Simulation summary

reaction Al(N(CH3)2)3Cl* → Al(N(CH3)2)2Cl* + N(CH3)2* on Al/Cu-terminated η2-CuAl(001) (axes b < c < a) by rev-vdW-DF2 (remark: DFT didn't follow the whole path) => dTS(Al-N), breaking bond 2.03 Å, imaginary frequency of the transition state (magnitude, rigid slab) 35 cm^-1, net Bader charge of the adsorbate at the transition state -1.00 e, zero-point energy contribution to the forward activation barrier -0.07 eV
AlH(N(CH3)3)* decomposition to AlH* and N(CH3)3* on the aluminum-terminated (10-11) surface of Ni2Al3 by rev-vdW-DF2 => dTS(Al-N), breaking bond 3.19 Å, imaginary frequency of the transition state (magnitude, rigid slab) 35 cm^-1, net Bader charge of the adsorbate at the transition state -0.45 e, zero-point energy contribution to the forward activation barrier -0.08 eV